step in which adsorbed CH3C(CH)C(CH)CH3 and adsorbed O react to give adsorbed CH3C(C)C(CH)CH3 and adsorbed OH on Ru(10-11) by harmonic transition-state theory on r2SCAN+rVV10//rev-vdW-DF2 (remark: the same calculation in rev-vdW-DF2 missed its lab check on barriers) => log10 k_fwd (s⁻¹ per site, unit coverages) at 200 °C -0.1, log10 k_fwd (s⁻¹ per site, unit coverages) at 300 °C 2.3, log10 k_fwd (s⁻¹ per site, unit coverages) at 400 °C 4.0, log10 of the site-normalized backward rate constant in s⁻¹ at unit coverages, 300 °C 1.1
reaction SiHOC(CH3)(CHC(CH3)(O))* → acac* + SiH* on Ni/Si-terminated NiSi(010) (axes b < a < c), acac: acetylacetonate by harmonic transition-state theory on optB88-vdW//rev-vdW-DF2 (remark: the same calculation in rev-vdW-DF2 missed its lab check on barriers) => base-10 logarithm of the forward reaction rate constant in s⁻¹ at 200 °C 12.1, base-10 logarithm of the forward reaction rate constant in s⁻¹ at 300 °C 12.2, base-10 logarithm of the forward reaction rate constant in s⁻¹ at 400 °C 12.3, log10 of the site-normalized backward rate constant in s⁻¹ at unit coverages, 300 °C 7.4
acac loss from adsorbed SiCl3OC(CH3)(CHC(CH3)(O)), giving acac* + SiCl3*, on Co/Si-terminated CoSi(100), acac: acetylacetonate by harmonic transition-state theory on RPBE//rev-vdW-DF2 (remark: a lower, chelated state may have been missed; only an estimate, as no saddle converged) => base-10 logarithm of the forward reaction rate constant in s⁻¹ at 200 °C 5.1, base-10 logarithm of the forward reaction rate constant in s⁻¹ at 300 °C 6.5, base-10 logarithm of the forward reaction rate constant in s⁻¹ at 400 °C 7.6
the reaction star-C4* → CCC* + C* on Si-terminated tetragonal MoSi2(112), star-C4: three bare carbon atoms around a fourth by harmonic transition-state theory on rev-vdW-DF2 (remark: this method missed its lab check on barriers; the surface itself rearranges) => base-10 logarithm of the forward reaction rate constant in s⁻¹ at 200 °C 3.8, base-10 logarithm of the forward reaction rate constant in s⁻¹ at 300 °C 5.6, base-10 logarithm of the forward reaction rate constant in s⁻¹ at 400 °C 6.8, log10 of the site-normalized backward rate constant in s⁻¹ at unit coverages, 300 °C 2.7
the reaction W(C2H5)F2* → WF2* + C2H5* on W(110) by harmonic transition-state theory on rev-vdW-DF2 (remark: this method missed its lab check on barriers) => base-10 logarithm of the forward reaction rate constant in s⁻¹ at 200 °C 7.4, base-10 logarithm of the forward reaction rate constant in s⁻¹ at 300 °C 8.3, base-10 logarithm of the forward reaction rate constant in s⁻¹ at 400 °C 9.0, log10 of the site-normalized backward rate constant in s⁻¹ at unit coverages, 300 °C 5.3
step in which adsorbed CH3C(O)CHCCH2 and adsorbed O react to give adsorbed CH3C(O)CHCCH and adsorbed OH on Mo(321) by harmonic transition-state theory on optB88-vdW//rev-vdW-DF2 (remark: the same calculation in rev-vdW-DF2 missed its lab check on barriers) => log10 k_fwd (s⁻¹ per site, unit coverages) at 200 °C 0.9, log10 k_fwd (s⁻¹ per site, unit coverages) at 300 °C 3.1, log10 k_fwd (s⁻¹ per site, unit coverages) at 400 °C 4.6, log10 of the site-normalized backward rate constant in s⁻¹ at unit coverages, 300 °C 1.5
reaction Rh(cod)(Cp)* → Rh(Cp)* + cod* on Rh(111), cod: 1,5-cyclooctadiene by harmonic transition-state theory on optB88-vdW//rev-vdW-DF2 (remark: the same calculation in rev-vdW-DF2 missed its lab check on barriers; DFT didn't follow the whole path) => base-10 logarithm of the forward reaction rate constant in s⁻¹ at 200 °C -1.8, base-10 logarithm of the forward reaction rate constant in s⁻¹ at 300 °C 0.9, base-10 logarithm of the forward reaction rate constant in s⁻¹ at 400 °C 2.9, log10 of the site-normalized backward rate constant in s⁻¹ at unit coverages, 300 °C -10.5, log10 of the reactive sticking coefficient at 300 °C -3.8
elementary step CH3N(C)CH2CN(CH2)CH3* + * → CH3N(C)CH2CN(CH)CH3* + H* on Ni(111) by harmonic transition-state theory on rev-vdW-DF2 (remark: this method missed its lab check on barriers) => base-10 logarithm of the forward reaction rate constant in s⁻¹ at 200 °C 8.9, base-10 logarithm of the forward reaction rate constant in s⁻¹ at 300 °C 9.8, base-10 logarithm of the forward reaction rate constant in s⁻¹ at 400 °C 10.4, log10 of the site-normalized backward rate constant in s⁻¹ at unit coverages, 300 °C 7.5